Computed values

Crystal; System; Theory; Remark; Result
freestanding HfO₂ membrane with (001) faces and 6 cation layers, derived from the polar oIII polymorph (Pca2_1); polar axis c, 1×2 cell, with 2 × (OH⁻ added on the positive face and H⁺ added on the negative face), doped with 1 Ti for Hf per 52 Å² cell, dopants in the middle layers; PBEsol on r2SCAN+rVV10 geometries; not checked against measurements; solution energy (taking up rutile TiO2 and giving off monoclinic HfO2) 0.197 eV per Ti
free-standing (1̄11) slab of monoclinic (P21/c) Hf₀.₅Zr₀.₅O₂ with 6 cation layers; Hf and Zr in alternate planes, bare, doped with 1 Ti for Hf per 44 Å² cell, dopants in the second cation layer; LDA on r2SCAN+rVV10 geometries; not checked against measurements; "solution energy (taking up rutile TiO2 and giving off monoclinic HfO2) 0.373 eV per Ti; change on doping in the vacuum-level step (face near the dopants minus far face) 0.06 eV"
free-standing (1̄11) slab of monoclinic (P21/c) ZrO₂ with 6 cation layers; bare, doped with 1 Ti for Zr per 44 Å² cell, dopants in the second cation layer; r2SCAN on r2SCAN+rVV10 geometries; not checked against measurements; "solution energy (taking up rutile TiO2 and giving off monoclinic ZrO2) 0.394 eV per Ti; change on doping in the vacuum-level step (face near the dopants minus far face) 0.03 eV"